Calculated properties

Within RPBE, interstitial O at the asymmetric 61.9° grain boundary (1 -5 5)/(-7 -1 1) (Σ17) in fluorite CoSi2 (site ranked 11 of 77 from the most stable by a learned potential, 0.99 solute atoms per nm²) (remark: not checked against measurements; may depend on the cell's size) is found to have a segregation energy from its most stable site in bulk CoSi2 (negative if bound) of -0.46 eV.